clean NiSi(010) (Pnma setting, b the shortest axis), C atom (bonded to 2 H and O, and to Si of the surface) of intact adsorbed HCHO, surface concentration Γ = 0.89 nm⁻² by r2SCAN+rVV10 (remark: the thin slab distorts; the surface is metastable, as it has a lower form) → d_min(C–H) 1.09 Å, longest C–H bond 1.10 Å, length of the C–O bond 1.44 Å, adsorbate–surface C–Si bond length 1.95 Å, vertical distance above the highest heavy atom of the adsorbate-free surface 1.7 Å
bare Co(0001), C atom (bonded to 2 H and 2 C) of intact adsorbed EtCOOH, coverage 1.19 per nm² by r2SCAN+rVV10 → d_min(C–H) 1.09 Å, longest C–H bond 1.10 Å, minimum bond distance r_min(C–C) 1.49 Å, maximum bond distance r_max(C–C) 1.52 Å, vertical distance above the highest heavy atom of the adsorbate-free surface 4.0 Å
surface-hydroxylated anatase TiO2(001) (4.7 OH_t/nm²), C atom (bonded to 3 H and Ga; one of 3 alike) of intact adsorbed GaMe3, surface concentration Γ = 0.78 nm⁻² by r2SCAN+rVV10 (remark: the real surface's full reconstruction is left out) → d_min(C–H) 1.09 Å, longest C–H bond 1.10 Å, length of the C–Ga bond 1.98 Å, vertical distance above the highest heavy atom of the adsorbate-free surface 2.6 Å
bare wurtzite ZnO(10-10) surface, C atom (in C6H18N3Sn; bonded to 3 H and N; one of 6 alike) of the adsorbed product of the step Sn(NMe2)4 → Sn(NMe2)3* + NMe2*, surface concentration Γ = 0.75 nm⁻² by r2SCAN+rVV10 (remark: the product may have lower forms) → d_min(C–H) 1.09 Å, longest C–H bond 1.10 Å, length of the C–N bond 1.44 Å, vertical distance above the highest heavy atom of the adsorbate-free surface 4.5 Å
hydroxylated (-111) face of monoclinic-phase HfO2 bearing 2.3 terminal and 2.3 bridging OH groups per square nanometer, C atom (in C4H10Ga; bonded to 3 H and C; 1.4 Å above the adsorbate-free surface's top heavy atom) of the adsorbed product of the step O-H* + GaEt3 → O-GaEt2* + C2H6, surface concentration Γ = 0.76 nm⁻² by r2SCAN+rVV10 (remark: the product may have lower forms) → d_min(C–H) 1.09 Å, longest C–H bond 1.10 Å, carbon–carbon bond length 1.53 Å
bare Ge(100) in the p(2×2) buckled-dimer reconstruction, C atom (in C2H6N; bonded to 3 H and N; one of 2 alike) of the adsorbed product of the step SiH(NMe2)3 → SiH(NMe2)2* + NMe2*, surface concentration Γ = 0.78 nm⁻² by r2SCAN+rVV10 (remark: the product may have lower forms) → d_min(C–H) 1.09 Å, longest C–H bond 1.10 Å, length of the C–N bond 1.45 Å, vertical distance above the highest heavy atom of the adsorbate-free surface 2.4 Å
(0001)-oriented hexagonal La2O3 with a hydroxylated surface carrying 10.0 OH sites per nm², C atom (in C12H29N3Ta; bonded to 3 H and C; one of 7 alike) of the adsorbed product of the step O-H* + Ta(NtBu)(NEt2)3 → O-Ta(NtBu)(NEt2)2* + HNEt2, surface concentration Γ = 0.83 nm⁻² by r2SCAN+rVV10 (remark: one of several forms of this termination; the surface is metastable, as it has a lower form; the product may have lower forms) → d_min(C–H) 1.09 Å, longest C–H bond 1.10 Å, carbon–carbon bond length 1.54 Å, vertical distance above the highest heavy atom of the adsorbate-free surface 2.5 Å
α-cristobalite SiO2(101) with 4.9 single silanols per nm², C atom (in a molecule with no bond to the surface; bonded to 3 H and N; one of 2 alike) of intact adsorbed Me2NNH2, coverage 0.61 per nm² by r2SCAN+rVV10 → d_min(C–H) 1.09 Å, longest C–H bond 1.10 Å, length of the C–N bond 1.46 Å, vertical distance above the highest heavy atom of the adsorbate-free surface 2.5 Å